crystal & functional & remark & distance to the nearest Cu atom (at its lowest site) [Å] & height above the clean surface's outermost atom (at its lowest site) [Å] & Bader charge (at its lowest site) [e] & magnitude of its Hirshfeld spin moment (at its lowest site) [μB] & energy in the hcp hollow less that in the fcc hollow [eV] \\
\hline
single Ni atom adsorbed on Cu(111) at a biaxial strain of −1.5% & r2SCAN+rVV10 & functionals disagree on its spin & 2.34 & 1.81 & 0.12 & 1.06 & 0.013 \\